Within PBEsol, copper on the iron site in cubic BaFeO₃ (1 in 7) is found to have a ΔE_sub of 2.2 eV.
A neutral vacancy on the germanium sublattice (site 2 of 7) in tetragonal Ge₁₃C in I-4m2, #119 (28-atom cell) was studied in rev-vdW-DF2, where its density of states N(E) averaged over approximately EF ± 0.4 eV equals 0.186 states/eV per atom.
Calcium on the vanadium site in monoclinic Y₂VO₅ in C2/c, #15 (1 in 4) was studied in r2SCAN+D3(BJ), where its net spin magnetization integrated over the cell equals 1 μ_B and its max. atomic spin moment ms equals 0.694 μ_B.
Within PBEsol, tetragonal AgAu₂VSe₄ in P-42m, #111 (remark: doubtful: the cell and its end members may not have kept one structure) is found to have an Au₃VSe₄–Ag₃VSe₄ mixing energy (P-43m endmembers as reference) of -0.078 meV atom⁻¹.
Within PBEsol, monoclinic CdHg₄ZnS₆ in Cm, #8 (remark: doubtful: the gap is so narrow that the bands may be crossed or inverted) is found to have a calculated Eg^dir of 0.035 eV.
A neutral vacancy on the phosphorus sublattice (site 3 of 3) in rhombohedral AsP₃ in R3m, #160 (64-atom cell, As-rich) was studied in BEEF-vdW (remark: doubtful: it includes the strain energy of another functional's geometry), where its energy of formation equals 1.0 eV.
Within BLYP+D3, a neutral tin-on-zinc antisite defect (site 1 of 2) in tetragonal Zn₂SnSiN₄ in I-4, #82 (40-atom cell, from the pure elements) (remark: doubtful: it includes the strain energy of another functional's geometry) is found to have an energy of formation of 4.8 eV.
Within HSE06, platinum on the gallium site in wolframite-type GaTaO₄ in P2/c, #13 (12.5% Pt) is found to have a unit-cell parameter a of 4.602 Å, a lattice constant b of 5.614 Å, a c-axis lattice parameter of 4.983 Å, a mean dopant–neighbour distance over the 6 closest atoms of 2.075 Å and a ΔV_atom/V_atom of 1.295 %.